Calculated properties

1. tetragonal FeCo4Ni4(001) slab (I4/mmm, no. 139), 3.5 Å film: r2SCAN meta-GGA surface energy 2.44 J m-2